Calculations on TiZrThO6 in Cm with HSE yield a shortest distance from Th to its first shell of neighbours of 2.308 Å and a longest distance from Th to its first shell of neighbours of 2.356 Å.